Computed values

Na2TlCrF8 in Cmmm | HSE06 | theoretical bandgap energy: 3.29 eV
TlCuCoCl4 in I-4 | HSE06 | theoretical bandgap energy: 2.91 eV